compound, symmetry, system, method, result
RbBaHf₆N₉, #149, "temperature: 1000, phases: crystal", r²SCAN, volume of the crystal at 1000 K from ab initio molecular dynamics 15.34 Å³/atom
Cd₃Sn₂TeI₄Br₄, #164, -, r²SCAN+rVV10, modulus of elasticity in shear 10 GPa
Cd₂Be₃Se₅, #5, (423̄) surface plane, r²SCAN+rVV10, γ_surf 0.6 J/m2
NaBa₈Cu₃(AsO₄)₇(SO₄), #6, -, r²SCAN+U, bulk modulus K 55 GPa